With RPBE+D4, we obtain for the coincidence interface of C54 TiSi2(001) with two sheets of graphene (matched at 1:4 surface cells, rotated by 0.1°, graphene strained by -2.8% and -3.4%, with a the shortest axis and c the longest) (remark: not checked against measurements; an idealized interface; the partner is strained, as a thick film wouldn't be; a lower structure may exist; its dispersion energy is unsure) a work of cleaving inside the TiSi2, leaving its interfacial layer attached of 4.19 J/m².

Calculations on the coincidence interface of C54 TiSi2(001) with Ta-terminated WC-type TaN(0001) (surface unit cell ratio 7:19, rotation angle 4.2°, TaN strain -1.2% and -1.8%, axis convention a < b < c) with DFT (r2SCAN) (remark: not checked against measurements; an idealized interface) yield a work of cleaving inside the TiSi2, leaving its interfacial layer attached of 2.88 J/m².